Simulation summary

r²SCAN0 gives Cd3Hg2Zn3S8 (P3m1) (-3% biaxial strain in the (0001) plane) a calculated band gap of 2.42 eV.
PBEsol gives cubic Cd1 Cl6 Cs2 Sr1 (Fm-3m, cubic) ((110)-plane biaxial strain: +1.6%) a lowest optical phonon at the zone centre (negative if imaginary) of -35.78 cm⁻¹, a mean electronic relative permittivity of 2.950 and a long-wavelength refractive index (mean over directions) of 1.718.